| Crystal | System | Functional | Remark | Activation barrier from the adsorbed reactant [eV] |
|---|---|---|---|---|
| the reaction Ru(dmpd)2* → Ru(dmpd)* + dmpd* on Ru(0001) precovered with 5.0 O per nm² | 1.59 nm² cell, dmpd: 2,4-dimethylpentadienyl | optB88-vdW//rev-vdW-DF2 | the same calculation in rev-vdW-DF2 missed its lab check on clean surfaces' barriers; DFT didn't follow the whole path | 0.63 |
| surface reaction IrO(ads) → Ir(ads) + O(ads) on Ir(100) | - | optB88-vdW//rev-vdW-DF2 | the same calculation in rev-vdW-DF2 missed its lab check; a much lower path may exist | 1.64 |
| reaction Rh(MeCp)(chd)* → Rh(cyclo[CH2CHCHCHCHCH])(MeCp)* + H* on Rh(111) precovered with 7.6 O per nm² | 1.57 nm² cell, chd: 1,3-cyclohexadiene | RPBE//rev-vdW-DF2 | includes a transfer of charge that depends on the cell, and is probably overstated; the layer has a lower arrangement that the search missed; the layer rearranges into a higher form than its reference, and a lower one may exist; the search may have missed a lower arrangement of the layer | 0.88 |
| reaction MoH2(EtCp)2* → MoH2(EtCp)* + (EtCp)* on Mo(110) | - | RPBE//rev-vdW-DF2 | an adsorbate's ring lies on the surface, and has nearly left its metal; it probably has a faster way to split | 0.42 |